Simulation summary

Calculations on the band of the Si-O stretch of O bonded to Hf and Si (mixed with the symmetric Hf-O stretch of O bonded to Hf and Si; the higher in wavenumber of 2 such; one mode per cell) at the reacting site after the step O-H* + O-HfI3* → (O)2HfI2* + HI (earlier: HfI4 binds at O-H and loses I as HI) on amorphous SiO2 with 4.1 OH per nm² (1.5 nm² cell) with GGA-PBEsol (remark: one small patch, and a learned potential made the glass; the product may have lower forms) yield a mean length of the stretching bonds of 1.630 Å.